Ti-doped polar orthorhombic Hf<sub>0.5</sub>Zr<sub>0.5</sub>O<sub>2</sub> (Pca2₁) with Ti on 6.25% of cation sites ((001) film, 0% biaxial strain, one Hf<sub>15</sub>Zr<sub>15</sub>Ti<sub>2</sub>O<sub>64</sub> SQS, lowest-barrier unconstrained switching path found, 32 f.u.) was studied in r2SCAN+rVV10, where its V/N<sub>cation</sub> at the transition state equals 33.24 Å^3 and its computed electronic band gap (at the transition state) equals 3.42 eV.